Within rev-vdW-DF2, the band of the bend of CH bonded to two C and Ru (mixed with the C-C stretch of CH bonded to two C and Ru; the 3rd highest in wavenumber of 6 such; 2 modes per cell) at the reacting site after the step O-H* + RuCp2 → O-Ru(C5H5)* + CpH on hydroxylated (-111) surface of monoclinic HfO2 with 2.3 terminal OH/nm² and 2.3 bridging OH/nm² (slab model with a cell area of 1.3 nm²) (remark: not checked against measurements; the product may have lower forms) is found to have a surface-normal component of the infrared intensity per cell of 0.0 km/mol.